Simulation summary

formula & space group & system & functional & remark & result \\
\hline
an N dangling bond (backed by two Si) with added H near the interface of Si3N4 on the polar faces of Al0.25Ga0.75N & - & 3.4 Å into the amorphous Si3N4 from interface 2, the N face, (000-1), of Al0.25Ga0.75N against Si3N4 & HSE06 & one site in one model; a lower structure may be missing; the defect moves or rebonds away from this site; not checked against measurements & E$_b$ (>0 bound) vs. interstitial H at 5.7 Å in a-Si$_3$N$_4$, E$_F$ = E$_{CBM}$(Al$_{0.25}$Ga$_{0.75}$N) -0.34 eV \\
h-boron nitride & P6$_3$/mmc, no. 194 & N on the B site paired with N on the B site, at the measured lattice, charge 0, atom: N with 3 N at 1.46 to 1.52 Å, part of the defect & PBEsol ΔSCF on r2SCAN geometries & such values missed their lab check & N 1s binding energy shift with respect to the pristine bulk 3.51 eV \\
initially bare amorphous InGaZnO4, after adsorbing 12.0 HCl per nm² & - & reaction HCl(g) → HCl(surface, split or whole), 1.16 nm² cell & RPBE//r2SCAN+rVV10 & not checked against measurements; a rebuilt layer, which a real surface needn't reach; one patch of a glass that a learned potential made & average ΔE of reaction over the coverage range from zero to the present coverage -1.06 eV; average ΔE of reaction over the coverage range from 7.7 per nm² to the present coverage -1.03 eV \\
wurtzite ZnO & P63mc & Ag on Zn's site next to Ga on Zn's site, charge 0, atom: Ga with 4 O at 1.82 to 1.88 Å, part of the defect & r2SCAN & - & ground-state q$_{Bader}$(Ga) 1.86 e \\